- XeF2 on Ge(100)-(2×1) with each dimer atom capped by a single Cl, 0.78 intact molecules per nm²: ωB97M-V//r²SCAN+rVV10 (remark: not checked against measurements; at best metastable, as a reacted form is lower in r2SCAN+rVV10) adsorption energy (negative if bound) -0.58 eV
- NH3* on C-precovered Mo(321), 9.0 C nm⁻², A = 1.11 nm²: optB88-vdW//rev-vdW-DF2 (remark: the same calculation in rev-vdW-DF2 missed its lab check on clean surfaces; the surface itself rearranges; the search may have missed a lower arrangement of the layer; may include a further rebuilding of the surface) adsorption energy (negative if bound) -1.36 eV, change in adsorption energy from the clean surface (positive if weaker) -0.17 eV
- adsorbed Si3H8 on Ni–Si-terminated NiSi(010) (lattice constants ordered b < a < c): r²SCAN+rVV10//rev-vdW-DF2 (remark: the same calculation in rev-vdW-DF2 missed its lab check; an adsorbate has partly split; some starts fell apart, so it may be short-lived) adsorption energy (negative if bound) -1.88 eV, formation energy (against SiH4(g) and H2(g)) -1.70 eV
- SbCl3/hydroxylated α-Al2O3(0001), bridging OH density 15.3 nm⁻², 0.73 intact molecules per nm²: r²SCAN+rVV10 (remark: not checked against measurements) adsorption energy (negative if bound) -0.96 eV